{"formula": "MgCO₃", "sg": "P321, No. 150", "case": "+1% [0001] uniaxial strain", "xc": "evGW0@r2SCAN", "calculated direct band gap [eV]": 9.074}